First-principles data

Ce-Ag-In compound CeAg2In (No. 225) | GGA-PBEsol | maximum site-projected spin moment 0.472 Bohr magnetons | density of electronic states g(E) within roughly 0.4 eV on either side of the Fermi level 2.338 states/eV per atom | spin polarisation of the electronic states near the Fermi level 51.16 %; vs measured: ordered moment = 0.97 μB (L21 type (Heusler), for Ce, 2.2 K, neutron diffraction)